| Crystal | System | Theory | Remark | Result |
|---|---|---|---|---|
| Si(100)-(2×1):H with one H per dimer atom | tetrakis(ethylmethylamido)hafnium adsorbed, surface cell area 1.18 nm² | transition-state theory on HSE06-D3(BJ)//r2SCAN+rVV10 | not checked against measurements | Arrhenius activation energy for molecular desorption (250 °C) 0.86 eV; 150 °C rate constant for desorption as the intact molecule, as log10(k/s⁻¹) 9.3; 250 °C rate constant for desorption as the intact molecule, as log10(k/s⁻¹) 11.3; 350 °C rate constant for desorption as the intact molecule, as log10(k/s⁻¹) 12.7 |
| a-SiO2 with an OH site density of 4.1 sites/nm² | dimethylbis(methylcyclopentadienyl)hafnium adsorbed on a full inhibitor layer of acetic acid (bound by AcOH + OH* → C2H3O2* + H2O; 3.4 per nm²), less one molecule per cell,, surface cell area 1.45 nm² | transition-state theory on ωB97M-V//r2SCAN+rVV10 | not checked against measurements; one patch of a glass that a learned potential made; the slab has a lower form; with estimated vibrations | Arrhenius activation energy for molecular desorption (250 °C) 0.78 eV; 150 °C rate constant for desorption as the intact molecule, as log10(k/s⁻¹) 9.0; 250 °C rate constant for desorption as the intact molecule, as log10(k/s⁻¹) 10.8; 350 °C rate constant for desorption as the intact molecule, as log10(k/s⁻¹) 12.0 |
| clean (110) facet of W | H2O adsorbed on a full inhibitor layer of aniline (bound by aniline → C6H6N* + ½ H2; 2.0 per nm²), surface cell area 1.48 nm² | transition-state theory on rev-vdW-DF2//r2SCAN+rVV10 | r2SCAN+rVV10 missed its lab check on layers' densities and losses; includes a rearrangement of the surface | Arrhenius activation energy for molecular desorption (250 °C) 0.61 eV; 150 °C rate constant for desorption as the intact molecule, as log10(k/s⁻¹) 8.6; 250 °C rate constant for desorption as the intact molecule, as log10(k/s⁻¹) 10.0; 350 °C rate constant for desorption as the intact molecule, as log10(k/s⁻¹) 11.0; 450 °C rate constant for desorption as the intact molecule, as log10(k/s⁻¹) 11.6 |
| amorphous TiO2 with 4.1 OH per nm² | (cyclopentadienyl)trimethoxohafnium adsorbed, 1.46 nm² cell | transition-state theory on ωB97M-V//r2SCAN+rVV10 | not checked against measurements; one patch of a glass that a learned potential made | Arrhenius activation energy for molecular desorption (250 °C) 2.26 eV; 150 °C rate constant for desorption as the intact molecule, as log10(k/s⁻¹) -3.1; 250 °C rate constant for desorption as the intact molecule, as log10(k/s⁻¹) 2.1; 350 °C rate constant for desorption as the intact molecule, as log10(k/s⁻¹) 5.6; 450 °C rate constant for desorption as the intact molecule, as log10(k/s⁻¹) 8.1 |
| a-Ta2O5 with an OH site density of 4.7 sites/nm² | trimethoxy(propyl)silane adsorbed, surface cell area 1.27 nm² | transition-state theory on ωB97M-V//r2SCAN+rVV10 | not checked against measurements; one patch of a glass that a learned potential made; the slab has a lower form | Arrhenius activation energy for molecular desorption (250 °C) 1.62 eV; 150 °C rate constant for desorption as the intact molecule, as log10(k/s⁻¹) 2.2; 250 °C rate constant for desorption as the intact molecule, as log10(k/s⁻¹) 6.0; 350 °C rate constant for desorption as the intact molecule, as log10(k/s⁻¹) 8.4; 450 °C rate constant for desorption as the intact molecule, as log10(k/s⁻¹) 10.2 |
| clean C54-TiSi2(001) surface | MoO2Cl2 adsorbed on a full inhibitor layer of butanethiol (bound by BuSH → C4H9S* + H*; 5.1 per nm²), less one molecule per cell,, surface cell area 1.57 nm² | transition-state theory on rev-vdW-DF2//r2SCAN+rVV10 | not checked against measurements; the slab has a lower form; with estimated vibrations | Arrhenius activation energy for molecular desorption (400 °C) 1.62 eV; 250 °C rate constant for desorption as the intact molecule, as log10(k/s⁻¹) 2.2; 400 °C rate constant for desorption as the intact molecule, as log10(k/s⁻¹) 5.7; 550 °C rate constant for desorption as the intact molecule, as log10(k/s⁻¹) 7.9 |
| amorphous Si3N4 with surface densities of 4.3 NH2 and 4.3 NH per nm² | dicarbonyl(methylcyclopentadienyl)(nitrosyl)molybdenum adsorbed on a full inhibitor layer of acetic acid (bound by AcOH + NH2* → C2H3O2* + NH3; 4.3 per nm²), less one molecule per cell,, surface cell area 1.16 nm² | transition-state theory on optB88-vdW//r2SCAN+rVV10 | not checked against measurements; one patch of a glass that a learned potential made; the slab has a lower form; with estimated vibrations | Arrhenius activation energy for molecular desorption (250 °C) 0.88 eV; 150 °C rate constant for desorption as the intact molecule, as log10(k/s⁻¹) 7.4; 250 °C rate constant for desorption as the intact molecule, as log10(k/s⁻¹) 9.4; 350 °C rate constant for desorption as the intact molecule, as log10(k/s⁻¹) 10.8 |
| bare TiN(100) surface | HfI4 adsorbed, surface cell area 1.16 nm² | transition-state theory on optB88-vdW//r2SCAN+rVV10 | not checked against measurements | Arrhenius activation energy for molecular desorption (250 °C) 3.48 eV; 150 °C rate constant for desorption as the intact molecule, as log10(k/s⁻¹) -23.0; 250 °C rate constant for desorption as the intact molecule, as log10(k/s⁻¹) -15.0; 350 °C rate constant for desorption as the intact molecule, as log10(k/s⁻¹) -9.6; 450 °C rate constant for desorption as the intact molecule, as log10(k/s⁻¹) -5.8 |
| a-HfO2 with an OH site density of 6.7 sites/nm² | MoO2Cl2 adsorbed on a full inhibitor layer of aniline (bound by aniline + OH* → C6H6N* + H2O; 4.2 per nm²), less one molecule per cell,, surface cell area 1.19 nm² | transition-state theory on optB88-vdW//r2SCAN+rVV10 | not checked against measurements; one patch of a glass that a learned potential made; the adsorbed precursor has a lower state, perhaps behind a barrier; with estimated vibrations | Arrhenius activation energy for molecular desorption (400 °C) 1.13 eV; 250 °C rate constant for desorption as the intact molecule, as log10(k/s⁻¹) 7.4; 400 °C rate constant for desorption as the intact molecule, as log10(k/s⁻¹) 9.8; 550 °C rate constant for desorption as the intact molecule, as log10(k/s⁻¹) 11.4 |
| clean (111) facet of Pt | tricarbonyl(cycloheptatriene)molybdenum adsorbed, surface cell area 1.07 nm² | transition-state theory on optB88-vdW//r2SCAN+rVV10 | not checked against measurements; a lower, reacted state exists; crowded by its periodic images; its electronic state is in doubt; the adsorbed molecule has a nearly broken bond | Arrhenius activation energy for molecular desorption (250 °C) 3.46 eV; 150 °C rate constant for desorption as the intact molecule, as log10(k/s⁻¹) -19.7; 250 °C rate constant for desorption as the intact molecule, as log10(k/s⁻¹) -11.8; 350 °C rate constant for desorption as the intact molecule, as log10(k/s⁻¹) -6.4; 450 °C rate constant for desorption as the intact molecule, as log10(k/s⁻¹) -2.6 |
| AlN(0001), with NH2 on three in four of the top Al atoms and NH3 on the rest | MoCl5 adsorbed, 1.00 nm² cell | transition-state theory on rev-vdW-DF2//r2SCAN+rVV10 | not checked against measurements; includes a surface proton's move; the polar slab has an unscreened field | Arrhenius activation energy for molecular desorption (250 °C) 0.99 eV; 150 °C rate constant for desorption as the intact molecule, as log10(k/s⁻¹) 7.8; 250 °C rate constant for desorption as the intact molecule, as log10(k/s⁻¹) 10.0; 350 °C rate constant for desorption as the intact molecule, as log10(k/s⁻¹) 11.5; 450 °C rate constant for desorption as the intact molecule, as log10(k/s⁻¹) 12.6 |
| clean (0001) facet of Ru | bis(ethylcyclopentadienyl)ruthenium adsorbed on a full inhibitor layer of C6H6 (bound by C6H6 → C6H6*; 2.5 per nm²), less one molecule per cell,, surface cell area 1.57 nm² | transition-state theory on rev-vdW-DF2//r2SCAN+rVV10 | not checked against measurements; with estimated vibrations | Arrhenius activation energy for molecular desorption (250 °C) 0.65 eV; 150 °C rate constant for desorption as the intact molecule, as log10(k/s⁻¹) 10.4; 250 °C rate constant for desorption as the intact molecule, as log10(k/s⁻¹) 12.0; 350 °C rate constant for desorption as the intact molecule, as log10(k/s⁻¹) 13.0 |
| bare NiAl(110) | bis(cyclopentadienyl)ruthenium adsorbed, 0.92 nm² cell | transition-state theory on r2SCAN+rVV10 | not checked against measurements | Arrhenius activation energy for molecular desorption (250 °C) 0.55 eV; log10 of the prefactor of molecular desorption in s⁻¹ at 250 °C 16.0; 150 °C rate constant for desorption as the intact molecule, as log10(k/s⁻¹) 9.4; 250 °C rate constant for desorption as the intact molecule, as log10(k/s⁻¹) 10.7; 350 °C rate constant for desorption as the intact molecule, as log10(k/s⁻¹) 11.5; 450 °C rate constant for desorption as the intact molecule, as log10(k/s⁻¹) 12.1 |
| clean (111) facet of Cu | tetrakis(dimethylamido)hafnium adsorbed on a full inhibitor layer of hexafluoroacetylacetone (enol) (bound by Hhfac → C5HO2F6* + ½ H2; 2.7 per nm²), less one molecule per cell,, surface cell area 1.48 nm² | transition-state theory on optB88-vdW//r2SCAN+rVV10 | not checked against measurements; the inhibitors move aside, over an unknown barrier; with estimated vibrations | Arrhenius activation energy for molecular desorption (250 °C) 1.20 eV; 150 °C rate constant for desorption as the intact molecule, as log10(k/s⁻¹) 4.8; 250 °C rate constant for desorption as the intact molecule, as log10(k/s⁻¹) 7.5; 350 °C rate constant for desorption as the intact molecule, as log10(k/s⁻¹) 9.4 |
| hydroxylated (-111) surface of monoclinic ZrO2, with 4.5 bridging OH groups per nm² | MoO2Cl2 adsorbed on a full inhibitor layer of butanethiol (bound by BuSH + OH* → C4H9S* + H2O; 3.0 per nm²), less one molecule per cell,, surface cell area 1.33 nm² | transition-state theory on HSE06-D3(BJ)//r2SCAN+rVV10 | not checked against measurements; with estimated vibrations | Arrhenius activation energy for molecular desorption (400 °C) 2.54 eV; 250 °C rate constant for desorption as the intact molecule, as log10(k/s⁻¹) -5.9; 400 °C rate constant for desorption as the intact molecule, as log10(k/s⁻¹) -0.4; 550 °C rate constant for desorption as the intact molecule, as log10(k/s⁻¹) 3.1 |
| a-Al2O3 with an OH site density of 7.2 sites/nm² | MoO2Cl2 adsorbed on a full inhibitor layer of HCOOH (bound by HCOOH + OH* → CHO2* + H2O; 4.5 per nm²), less one molecule per cell,, surface cell area 1.11 nm² | transition-state theory on ωB97M-V//r2SCAN+rVV10 | not checked against measurements; one patch of a glass that a learned potential made; the slab has a lower form; with estimated vibrations | Arrhenius activation energy for molecular desorption (400 °C) 0.73 eV; 250 °C rate constant for desorption as the intact molecule, as log10(k/s⁻¹) 10.2; 400 °C rate constant for desorption as the intact molecule, as log10(k/s⁻¹) 11.8; 550 °C rate constant for desorption as the intact molecule, as log10(k/s⁻¹) 12.8 |
| amorphous WO3 with an OH density of 4.1 nm⁻², as a model of native W oxide | HfI4 adsorbed, surface cell area 1.46 nm² | transition-state theory on optB88-vdW//r2SCAN+rVV10 | not checked against measurements; one patch of a glass that a learned potential made | Arrhenius activation energy for molecular desorption (250 °C) 1.24 eV; 150 °C rate constant for desorption as the intact molecule, as log10(k/s⁻¹) 3.0; 250 °C rate constant for desorption as the intact molecule, as log10(k/s⁻¹) 5.8; 350 °C rate constant for desorption as the intact molecule, as log10(k/s⁻¹) 7.7; 450 °C rate constant for desorption as the intact molecule, as log10(k/s⁻¹) 9.1 |
| amorphous MoO3 with 4.1 OH per nm² (a model of molybdenum's native oxide) | (benzene)(1,3-cyclohexadiene)ruthenium adsorbed, 1.46 nm² cell | transition-state theory on optB88-vdW//r2SCAN+rVV10 | not checked against measurements; one patch of a glass that a learned potential made | Arrhenius activation energy for molecular desorption (250 °C) 1.75 eV; 150 °C rate constant for desorption as the intact molecule, as log10(k/s⁻¹) -2.5; 250 °C rate constant for desorption as the intact molecule, as log10(k/s⁻¹) 1.5; 350 °C rate constant for desorption as the intact molecule, as log10(k/s⁻¹) 4.2; 450 °C rate constant for desorption as the intact molecule, as log10(k/s⁻¹) 6.1 |
| (0001)-oriented wurtzite ZnO with a hydroxyl-terminated surface carrying 5.6 bridged OH groups/nm² | RuO4 adsorbed, surface cell area 1.08 nm² | transition-state theory on HSE06-D3(BJ)//r2SCAN+rVV10 | not checked against measurements; includes a rearrangement of the surface; the polar slab has an unscreened field | Arrhenius activation energy for molecular desorption (250 °C) 0.88 eV; 150 °C rate constant for desorption as the intact molecule, as log10(k/s⁻¹) 6.8; 250 °C rate constant for desorption as the intact molecule, as log10(k/s⁻¹) 8.8; 350 °C rate constant for desorption as the intact molecule, as log10(k/s⁻¹) 10.2; 450 °C rate constant for desorption as the intact molecule, as log10(k/s⁻¹) 11.1 |
| a-InGaZnO4 with an OH site density of 6.9 sites/nm² | butanethiol adsorbed, surface cell area 1.16 nm² | transition-state theory on optB88-vdW//r2SCAN+rVV10 | not checked against measurements; one patch of a glass that a learned potential made; the slab has a lower form | Arrhenius activation energy for molecular desorption (250 °C) 0.93 eV; 150 °C rate constant for desorption as the intact molecule, as log10(k/s⁻¹) 6.9; 250 °C rate constant for desorption as the intact molecule, as log10(k/s⁻¹) 9.1; 350 °C rate constant for desorption as the intact molecule, as log10(k/s⁻¹) 10.5; 450 °C rate constant for desorption as the intact molecule, as log10(k/s⁻¹) 11.5 |
| clean (110) facet of Mo | MoCl5 adsorbed on a full inhibitor layer of benzenethiol (bound by PhSH → C6H5* + S* + ½ H2; 2.0 per nm²), less one molecule per cell,, surface cell area 1.54 nm² | transition-state theory on rev-vdW-DF2//r2SCAN+rVV10 | not checked against measurements; with estimated vibrations | Arrhenius activation energy for molecular desorption (400 °C) 6.12 eV; 250 °C rate constant for desorption as the intact molecule, as log10(k/s⁻¹) -40.9; 400 °C rate constant for desorption as the intact molecule, as log10(k/s⁻¹) -27.8; 550 °C rate constant for desorption as the intact molecule, as log10(k/s⁻¹) -19.4 |